Calculations on Sc$_3$SnC$_2$ (P6$_3$/mmc) with LDA yield a volume per atom of 15.8 Å³/atom.
With PET-OMAD-S (machine-learned potential), we obtain for Ti5Ru6 (Immm) (+1% biaxial strain in the (100) plane) a volume per atom of 14.8 Å³/atom.
Calculations on C10H9ClN2O (P-1) with r2SCAN+D4 (remark: doubtful: it includes the strain energy of another functional's geometry) yield a heat of formation of -0.15 eV/atom.
With PBEsol, we obtain for B2 LuZn ((001) plane strained biaxially by -0.8%) a density of electronic states g(E) within roughly 0.2 eV on either side of the Fermi level of 0.856 states/eV per atom, an average v$_F$ of 3.939 10⁵ m/s, an energy relative to the unstrained structure of 0.693 meV atom⁻¹ and an average of the two in-plane principal stresses (tension taken as positive) of -0.750 GPa.
Calculations on Nb$_3$Mo$_5$ (P4/mmm) with HSE12s yield a density of electronic states g(E) within roughly 0.2 eV on either side of the Fermi level of 0.396 states/eV per atom.
Calculations on Co$_5$Ge$_3$ (Cmmm) with GAM yield a density of electronic states g(E) within roughly 0.2 eV on either side of the Fermi level of 0.760 states/eV per atom, a spin polarization around the Fermi energy of -35.44 % and a highest spin magnetic moment among all atomic sites of 1.001 μB.
Calculations on As$_{3}$Ge$_{2}$Hg$_{2}$P (C2) with r2SCAN yield a ρ$_{calc}$ of 6.761 g/cm^3, a mean nearest-neighbour (NN) spacing of 2.438 Å, an a of 12.67 Å, a b of 5.926 Å, a lattice constant c of 5.898 Å and a β angle of the conventional unit cell of 117.1 °.
With PET-OMAD-S (machine-learned potential), we obtain for Rb$_2$SnClBr$_5$ (I4mm) a volume per atom of 32.7 Å³/atom.
With PET-OMat-S (machine-learned potential), we obtain for HfTiRuNi (P4mm) a stiffness matrix element C44 of 56.28 GPa, a Poisson's ratio (Hill) of 0.367, a longitudinal sound velocity v$_l$ (polycrystalline) of 4.745 km/s, an aggregate shear-wave velocity V$_S$ of 2.173 km/s and a Debye temperature (elastic) of 293.4 K.
Calculations on trigonal Pd₃TeSSe₄ (P3m1) with HSE06 (remark: doubtful: it includes the strain energy of another functional's geometry) yield a heat of formation of -0.27 eV/atom.
With r2SCAN+rVV10, we obtain for Ga$_4$N$_2$PSb (R3m) a volume per atom of 17.2 Å³/atom.
Calculations on V$_5$Ru$_4$Co (P4/mmm) with SCAN+rVV10 yield a spin polarization around the Fermi energy of 65.99 % and a highest spin magnetic moment among all atomic sites of 1.528 μB.
With r2SCAN, we obtain for CuGe$_2$As$_3$ (Cc) a volume per atom of 22.0 Å³/atom.
With r2SCAN+D4, we obtain for C$_{18}$H$_4$Cl$_4$As$_4$S$_4$ (P$\bar{1}$) (remark: doubtful) a hole eff. mass (directional harmonic avg.) of 2.527 m_e.
Calculations on La$_3$NdTe$_4$Cl$_4$ (Pmm2) with PBEsol yield a total magnetic moment per atom of 0.25 Bohr magnetons per atom.
With SevenNet-l3i5 (machine-learned potential), we obtain for Cu$_6$ZnO$_8$ (Fm$\bar{3}$m) (uniaxially strained by -0.5% along [111]) a volume per atom of 12.6 Å³/atom.
Calculations on CsNa$_2$SbSe$_4$ (I$\bar{4}$2m) (uniaxially strained by +1.6% along [100]) with PBEsol+D3(BJ) yield a m$_e$* of 0.37 m_e.
Calculations on C2H9N4O4P (Cc) with PBEsol+D3 yield a calculated lowest direct bandgap of 4.779 eV.
With r2SCAN+D3(BJ), we obtain for NbWMoSe$_6$ (Cm) ((010) plane strained biaxially by -1%) a volume per atom of 20.5 Å³/atom.
With LAK, we obtain for GeSc$_2$Te$_4$ (I$\bar{4}$m2) a calculated VBM–CBM gap of 0.53 eV.
Calculations on VSCl (C2/m) (ε = -2.4% along [010], all other strain components zero) with r2SCAN+D3(BJ) yield an energy relative to the unstrained structure of 6.178 meV atom⁻¹ and a σ$_{uniaxial}$ (tensile > 0) of -4.060 GPa.
Calculations on MgYRh$_2$Sn$_2$ (P$\bar{3}$m1) (fixed MgYRh$_2$Ge$_2$ cell) with r2SCAN yield a calculated VBM–CBM gap of 0.00 eV.
Calculations on V$_2$Co$_4$PtGeSi$_4$ (I4mm) with MACE-MPA-0 (machine-learned potential) (remark: without LO-TO splitting) yield an ω$_{max}$(Γ) of 409 cm⁻¹.
Calculations on TiCoNi$_2$ (P4/mmm) ((001) plane strained biaxially by +1%) with PBEsol yield a total magnetic moment per atom of 0.18 Bohr magnetons per atom.